Task: estimate the Tersoff (force field) result for 2H-Ge (biaxially strained by +1.6% in the (0001) plane).
Answer: strain energy 6.442 meV atom⁻¹ and average in-plane normal stress (+ tensile, − compressive) 2.774 GPa

Task: estimate the r²SCAN result for Hf$_{2}$GeN (space group P6$_{3}$/mmc, hexagonal) (biaxially strained by +2.4% in the (0001) plane) (remark: doubtful).
Answer: strain energy 11.27 meV atom⁻¹

Task: estimate the PBEsol result for ScAlN$_{2}$ (space group P4/mmm, tetragonal) (biaxially strained by -0.8% in the (001) plane).
Answer: strain energy 2.006 meV atom⁻¹ and average in-plane normal stress (+ tensile, − compressive) -3.919 GPa

Q: What does r²SCAN give for BaAg$_{2}$SiSe$_{4}$ (space group I$\bar{4}$2m, tetragonal) ((001) plane strained biaxially by +1.5%, remaining dimensions unchanged)?
A: The strain energy is 4.472 meV atom⁻¹ and the average in-plane normal stress (+ tensile, − compressive) is 1.741 GPa.

Q: What does LAK give for cubic Si$_{3}$N$_{4}$ (uniaxial strain ∥ [001]: +1.6%)?
A: The strain energy is 2.958 meV atom⁻¹ and the σ$_{uniaxial}$ (tensile > 0) is 7.206 GPa.

Task: estimate the r²SCAN result for InAl$_{4}$SbAs$_{4}$ (space group Imm2, orthorhombic) (biaxially strained by +1.5% in the (001) plane).
Answer: strain energy 3.542 meV atom⁻¹ and average in-plane normal stress (+ tensile, − compressive) 1.478 GPa

Q: What does LDA give for MgCd2S2Te (space group P3m1) (+4.5% biaxial strain in the (0001) plane)?
A: The strain energy is 28.68 meV atom⁻¹ and the average in-plane normal stress (+ tensile, − compressive) is 3.900 GPa.

Task: estimate the r²SCAN result for Ga4Al3PAs6 (space group R3m) (-1.5% uniaxial strain along [0001]).
Answer: strain energy 2.297 meV atom⁻¹ and σ$_{uniaxial}$ (tensile > 0) -2.186 GPa

Task: estimate the r²SCAN result for Y$_{6}$WO$_{12}$ (space group R$\bar{3}$, rhombohedral) (biaxially strained by +3% in the (11$\bar{2}$0) plane).
Answer: strain energy 18.29 meV atom⁻¹ and average in-plane normal stress (+ tensile, − compressive) 6.887 GPa

Task: estimate the GAM result for Pb3SnSeTe3 (space group P4/mmm) (+1% biaxial strain in the (001) plane).
Answer: strain energy 1.659 meV atom⁻¹ and average in-plane normal stress (+ tensile, − compressive) 0.805 GPa

Task: estimate the r2SCAN+SOC result for Ba$_{2}$La$_{4}$SO$_{7}$ (space group R3m, rhombohedral) ((0001) plane strained biaxially by +4.5%, remaining dimensions unchanged).
Answer: strain energy 46.55 meV atom⁻¹ and average in-plane normal stress (+ tensile, − compressive) 6.877 GPa

Task: estimate the r2SCAN+D3(BJ) result for zircon-type YVO$_{4}$ (+4.5% [001]/[100] shear strain).
Answer: strain energy 4.140 meV atom⁻¹ and shear component of the stress tensor 2.232 GPa

Q: What does MACE-MPA-0 (machine-learned potential) give for LaCuAl$_{2}$Ga (space group I4mm, tetragonal) (biaxially strained by -3% in the (001) plane)?
A: The strain energy is 13.72 meV atom⁻¹ and the average in-plane normal stress (+ tensile, − compressive) is -3.852 GPa.

Task: estimate the SevenNet-l3i5 (machine-learned potential) result for ScAgCd$_{2}$ (space group Fm$\bar{3}$m, cubic) (biaxially strained by +0.8% in the (111) plane).
Answer: strain energy 0.885 meV atom⁻¹ and average in-plane normal stress (+ tensile, − compressive) 0.865 GPa

Q: What does optB88-vdW give for RbAu3Si (space group R3m) (+1.5% biaxial strain in the (11-20) plane, other dimensions held)?
A: The strain energy is 4.782 meV atom⁻¹ and the average in-plane normal stress (+ tensile, − compressive) is 2.061 GPa.

Q: What does r²SCAN give for CdGa4P4Se (space group R3m) (+0.5% uniaxial strain along [0001])?
A: The strain energy is 0.257 meV atom⁻¹ and the σ$_{uniaxial}$ (tensile > 0) is 0.763 GPa.

Task: estimate the mBEEF result for Cd2Si2PSbAs2 (space group C2) (-1% uniaxial strain along [010]).
Answer: strain energy 0.590 meV atom⁻¹ and σ$_{uniaxial}$ (tensile > 0) -0.690 GPa

Task: estimate the PBEsol result for CdMgSTe (space group Pmm2, orthorhombic) (biaxially strained by -0.75% in the (100) plane).
Answer: strain energy 0.741 meV atom⁻¹ and average in-plane normal stress (+ tensile, − compressive) -0.560 GPa

Q: What does PET-OMat-S (machine-learned potential) give for Ba$_{4}$Y$_{3}$LuO$_{10}$ (space group Cm, monoclinic) (biaxially strained by -1% in the (010) plane)?
A: The strain energy is 1.627 meV atom⁻¹ and the average in-plane normal stress (+ tensile, − compressive) is -1.381 GPa.

Task: estimate the r²SCAN result for Sc$_{2}$AlN$_{3}$ (space group P$\bar{3}$m1, trigonal) (biaxially strained by -0.5% in the (0001) plane).
Answer: strain energy 1.019 meV atom⁻¹ and average in-plane normal stress (+ tensile, − compressive) -2.810 GPa

Q: What does SOGGA give for MgHg3SeTe3 (space group R3m) (+0.8% biaxial strain in the (0001) plane)?
A: The strain energy is 0.917 meV atom⁻¹ and the average in-plane normal stress (+ tensile, − compressive) is 0.565 GPa.

Q: What does r²SCAN give for In$_{3}$GaP$_{3}$As (space group Cm, monoclinic) (biaxially strained by +2.4% in the (001) plane)?
A: The strain energy is 10.23 meV atom⁻¹ and the average in-plane normal stress (+ tensile, − compressive) is 2.677 GPa.

Q: What does PBEsol give for BaSr$_{3}$Mg$_{2}$As$_{4}$ (space group Cm, monoclinic) (uniaxial strain ∥ [001]: +0.75%)?
A: The strain energy is 0.225 meV atom⁻¹ and the σ$_{uniaxial}$ (tensile > 0) is 0.332 GPa.

Q: What does r²SCAN give for Li$_{2}$PtH$_{6}$ (space group Fm$\bar{3}$m, cubic) (biaxially strained by +2.4% in the (001) plane)?
A: The strain energy is 2.003 meV atom⁻¹ and the average in-plane normal stress (+ tensile, − compressive) is 1.548 GPa.

Task: estimate the SCAN+rVV10 result for Al3GaO4 (space group P1) (-2.4% uniaxial strain along [001]).
Answer: strain energy 3.726 meV atom⁻¹ and σ$_{uniaxial}$ (tensile > 0) -3.242 GPa

Task: estimate the Tersoff (force field) result for wurtzite BeO (space group P6$_{3}$mc, hexagonal) (-2.25% uniaxial deformation along [0001], cell otherwise fixed).
Answer: strain energy 6.017 meV atom⁻¹ and σ$_{uniaxial}$ (tensile > 0) -11.71 GPa

Task: estimate the vdW-DF-cx result for HfSnS$_{4}$ (space group P$\bar{3}$m1, trigonal) (biaxially strained by +1.5% in the (0001) plane).
Answer: strain energy 4.812 meV atom⁻¹ and average in-plane normal stress (+ tensile, − compressive) 2.268 GPa

Q: What does r²SCAN give for GaAlSb2 (space group P3m1) (+2% uniaxial strain along [0001], other dimensions held)?
A: The strain energy is 4.153 meV atom⁻¹ and the σ$_{uniaxial}$ (tensile > 0) is 2.296 GPa.

Task: estimate the SevenNet-0 (machine-learned potential) result for Ta$_{4}$FeCo (space group I422, tetragonal) (+3% [110]/[001] shear strain).
Answer: strain energy 1.966 meV atom⁻¹ and shear component of the stress tensor 1.352 GPa

Q: What does HSE06 give for GaAl3N3As (space group Pm) (+1.6% uniaxial strain along [100], other dimensions held)?
A: The strain energy is 3.060 meV atom⁻¹ and the σ$_{uniaxial}$ (tensile > 0) is 4.644 GPa.

Task: estimate the PET-MAD-S 1.6+D3(BJ) (machine-learned potential) result for MgInAlO$_{4}$ (space group R3m, rhombohedral) (uniaxial strain ∥ [0001]: +3%).
Answer: strain energy 6.778 meV atom⁻¹ and σ$_{uniaxial}$ (tensile > 0) 6.507 GPa

Q: What does r²SCAN give for cubic perovskite KTaO$_{3}$ (+3.6% [110]/[001] shear strain)?
A: The strain energy is 5.537 meV atom⁻¹ and the shear component of the stress tensor is 3.881 GPa.